Crystal	Space group	Case	Functional	Remark	Result
Mn substituting for Al at the Σ5 (310)[001] symmetric tilt grain boundary in IrAl with the CsCl structure	-	area per solute atom of 0.85 nm²	GGA-PBEsol	not checked against measurements	ΔE_seg for the lowest-energy segregation site, bulk IrAl substitutional reference (negative = attractive) 0.04 eV
gaseous ZrCp2Cl2	-	10 Pa in 100 Pa of N2	unimolecular rate theory on ωB97M(2)//PBE0-D3(BJ)	the same calculation in ωB97M-V missed its lab check on main-group rates	log10 of the upper limit to the total single-step unimolecular decomposition rate in s⁻¹ at 100 °C -32.5; log10 of the upper limit to the total single-step unimolecular decomposition rate in s⁻¹ at 200 °C -21.2; log10 of the upper limit to the total single-step unimolecular decomposition rate in s⁻¹ at 300 °C -13.9; log10 of the upper limit to the total single-step unimolecular decomposition rate in s⁻¹ at 400 °C -8.8; temperature where the upper bound to the summed rate of one-step unimolecular decomposition pathways equals 0.01 s⁻¹ 605 °C
single Zr atom on free-standing graphene with a C monovacancy whose 3 edge atoms are substituted by N	-	adsorbed state, relaxed	r2SCAN+rVV10	-	QB(Zr) 1.78 e; shortest Zr–N interatomic distance 2.07 Å; shortest Zr–C interatomic distance 2.34 Å
gas-phase reaction GeCl2(OiPr)2 → GeCl2(OiPr) + OiPr	-	-	a collision-limit estimate on r2SCAN-D4//PBE0-D3(BJ)	not checked against measurements	upper bound on log10(k∞/s⁻¹) at 200 °C -16.8; upper bound on log10(k∞/s⁻¹) at 300 °C -10.3; upper bound on log10(k∞/s⁻¹) at 400 °C -5.7
InP	#216	ordered alloy formed by replacing 1 out of every 4 In atoms with Ga, neutral In3GaP4 supercell, space group P-43m, uniaxial tension along [111], all other stress components relaxed	GGA-PBEsol	-	σ_true (tension, ε = 1%) 1.16 GPa; σ_true (tension, ε = 2.5%) 2.87 GPa; σ_true (tension, ε = 5%) 5.59 GPa; σ_true (tension, ε = 7.5%) 8.12 GPa; σ_true (tension, ε = 10%) 10.2 GPa; σ_true (tension, ε = 12.5%) 11.9 GPa
GaN	P63mc	Mg on Ga's site at the threading edge (a-type) dislocation, Burgers vector 1/3⟨11-20⟩, line along [0001], glide plane (1-100), core structure: 5/7 ring, one defect per 10.4 Å of line	r²SCAN	-	d_min(Mg–X) in bulk, X = any neighboring atom, charge state -1 2.04 Å; Löwdin charge of Mg in the bulk, charge state -1 1.64 e
Mn substituting for Al at the Σ5 (310)[001] symmetric tilt grain boundary in CsCl-type NiAl	-	one solute atom per 0.78 nm²	r²SCAN	not checked against measurements; the host has moments that may be an artifact	Rice-Wang change in cleavage work per impurity atom (negative when embrittling), impurity at its minimum-energy site on either cleaved surface -0.16 eV; change in the Griffith work of interfacial separation due to the solute (most stable site on either fracture surface) -0.03 J m-2; E(solute at its most stable site on either fracture surface) − E(solute substituted in bulk NiAl) -0.30 eV
tetragonal ZrO2	-	selenium substituting for oxygen, μi = μi(pure element) for every species	r2SCAN with HSE06 band edges	not checked against measurements	midgap formation energy 7.13 eV; q minimizing the formation energy E_f(q) at EF = Eg/2 above the VBM 0.00 e
gaseous Co(SiCl3)⁻	-	quartet, anion of: (trichlorosilyl)cobalt	r2SCAN-D4//ωB97X-D3(BJ)	the doublet is spin-contaminated, so the true gap may differ much; a ground state's spin is unsure	ΔE_elec (doublet − quartet) 0.02 eV
reaction Mo((CH3)3CN)2(C2H5)Cl* → Mo((CH3)3CN)2(C2H4)Cl* + H* on Mo(110)	-	-	harmonic transition-state theory on rev-vdW-DF2	this method missed its lab check on barriers; a bond is so stretched that an adsorbate may be little more than its pieces	log₁₀ of the forward rate constant kf (s⁻¹) at 200 °C 9.1; log₁₀ of the forward rate constant kf (s⁻¹) at 300 °C 9.6; log₁₀ of the forward rate constant kf (s⁻¹) at 400 °C 10.0
Cl-for-O substitution in amorphous In-Ga oxide with 3 In to every 1 Ga	-	O site originally coordinated by two Ga at 1.81 and 1.99 Å and one In at 2.10 Å	DD-PBE0	a learned potential made the glass; not checked against measurements; one site in one model; the ion has left its site, so it's more like an interstitial near a neutral vacancy	(+/-) CTL below the CBM -0.15 eV
zincite (ZnO)	-	nitrogen substituting for oxygen paired with a zinc vacancy, charge 0, spin 1/2, about C1 symmetry, nucleus: Zn with 4 O at 1.93 to 2.07 Å, 2.9 Å from the atom with the most spin	DD-PBE0 on HSE06 geometries	this charge is never the stable one; the isotropic part lacks core polarization	isotropic hyperfine coupling constant of ⁶⁷Zn 1.62 MHz; b(⁶⁷Zn) (hyperfine convention A∥ = a + 2b) 0.54 MHz
a-SiO2 with OH coverage of 4.1 nm⁻²	-	O atom (in C7H6O; bonded to C, and to Si of the surface; accepting an H bond from O) of reacted benzaldehyde (inserted into a surface Si-O bond), coverage 0.69 × 10¹⁴ cm⁻²	r2SCAN+rVV10	one small patch, and a learned potential made the glass; the surface is metastable, as it has a lower form; other products may be lower	d(O–C) 1.43 Å; oxygen–silicon bond distance to the surface 1.64 Å; H···acceptor distance of the hydrogen bond accepted from O 1.85 Å; vertical distance above the highest heavy atom of the adsorbate-free surface -0.9 Å
amorphous HfO2 with 6.7×10¹⁴ OH/cm²	-	reaction [C6H13S]* + HfCl4 → Cl* + [C6H13S]HfCl3 at a full inhibitor layer of hexanethiol (bound by HexSH + OH* → C6H13S* + H2O; 4.2 per nm²), less one molecule per cell,, cell footprint 1.19 nm²	optB88-vdW//r2SCAN+rVV10	not checked against measurements; in the adsorbed product the ligand only bridges to the surface; one patch of a glass that a learned potential made	energy change of reaction from isolated reactants to adsorbed products -1.25 eV
phenol adsorbed on Ir(111), with a quarter layer of O in fcc hollows (2×2)	-	intact molecule, surface coverage 0.98 nm^-2	r2SCAN+rVV10	not checked against measurements; a bond of the surface opens	E_ads (negative for stable adsorption) -2.03 eV
clean (111) facet of Cu	-	reaction [C6H6N]* + HfCpCl3 → Cl* + [C6H6N]Hf(C5H5)Cl2 (HfCpCl3 = trichloro(cyclopentadienyl)hafnium) at a full inhibitor layer of aniline (bound by aniline → C6H6N* + ½ H2; 5.4 per nm²), less one molecule per cell,, cell footprint 1.48 nm²	optB88-vdW//r2SCAN+rVV10	not checked against measurements	reaction energy between isolated reactants and isolated products 0.07 eV
gas-phase reaction Al(N(CH3)2)Cl2 → Al(CH3NCH2)Cl2 + H	-	-	a collision-limit estimate on PBE0-D3(BJ) with Lindemann falloff	not checked against measurements	log10 of the upper limit to the rate constant in s⁻¹ at 300 °C in 100 Pa of N2 -15.7
Ga2O3 in the amorphous state	-	O atom (bonded to 3 Ga; 3.52 Å from the defect) at an O vacancy holding one H (charge +1; as H on metal; the missing O was bonded to 3 Ga; nearest metals Ga at 1.8 Å, Ga at 2.0 Å, Ga at 2.9 Å, Ga at 3.0 Å and Ga at 3.4 Å)	r²SCAN	not checked against measurements; a learned potential made the glass; without the cell's charged background, about 0.2 eV higher per unit of positive charge; with the core hole its sign may differ	initial-state O 1s binding energy relative to the average for oxygen in the defect-free film -0.15 eV; initial-state O 1s core-level binding energy shift relative to the same atom in the defect-free structure -0.08 eV
isolated system of one neutral sulfur atom and one neutral selenium atom	-	lowest-energy state found, with respect to the isolated atoms	scalar-relativistic ωB97M-V	not checked against measurements	V(r = 1.8 Å) -2.900 eV; V(r = 2 Å) -3.882 eV
thermal AB-cycle ALD of RhAl (A = Rh(CH2CHCH2)3, B = AlH(CH3)2) on Al/Rh-terminated RhAl(110)	-	doses: 10 Pa for 2 s then 100 Pa for 10 s, with 5 s purges	a mean-field microkinetic model on r2SCAN+rVV10//rev-vdW-DF2 (worse than guessing on published processes)	this model missed its lab check; the model has no sink for the precursor's carbon, so any that stays limits growth; no growth of RhAl, with solid C favoured; that may be false, as this functional puts deposition too far uphill	net GPC (Al, 100 °C) 0.00 atoms/nm²; net GPC (Rh, 100 °C) 0.00 atoms/nm²; net GPC (Al, 200 °C) 0.00 atoms/nm²; net GPC (Rh, 200 °C) 0.00 atoms/nm²
V_O near the a-SiO2/a-InGaZnO4 interface, model 2	-	d = 5.5 Å from interface 2 into a-InGaZnO4, first shell 3 Ga / 1 In	HISS	one site in one model; a metastable level in HSE06; the glass itself may hold the carrier; not converged with the cell's size; the same calculation in HSE06 missed its lab check	trap energy ET − EV for the +1/0 transition, with respect to the a-InGaZnO4 valence band 3.41 eV
gas-phase dissociative ionization e⁻ + SnMe2(NMe2) → SnMe(NMe2)⁺ + CH3 + 2 e⁻	-	-	B2GP-PLYP-D3(BJ)//ωB97X-D3(BJ)	not checked against measurements	reaction threshold energy from thermochemistry at 0 K 8.63 eV
wurtzite AlN	P63mc	Ru on Al's site, net spin 1 μB at charge +2 and 0 μB at charge +1	HISS + one-dimensional multiphonon theory with HSE06 coupling	from an extrapolated curve; other routes probably dominate; such values missed their lab check badly, and real capture can be far faster	σp (direct multiphonon, 300 K, q = +1) 1.6e-22 cm²
gaseous Rh(Me-amd)(C2H4)2⁺	-	doublet, cation of: (N,N'-dimethylacetamidinato)bis(ethylene)rhodium	ωB97X-D3(BJ)	-	center-to-ligand d_min(Rh–N) 1.996 Å; longest Rh(center)–N(ligand) distance 2.003 Å; center-to-ligand d_min(Rh–C) 2.218 Å; longest Rh(center)–C(ligand) distance 2.227 Å; C2H4-Rh-C2H4 angle 95 degrees; smallest C2H4-Rh-N angle 100 degrees